DFT results

Formula & Symmetry & Functional & V/N [A^3/atom] \\
\hline
Ta-Cr-Co compound Ta$_2$CrCo & No. 225 & LAK & 15.2 \\
Cd1 P1 Sb3 Si2 Zn1 & No. 1 & SevenNet-l3i5 (machine-learned potential) & 26.8 \\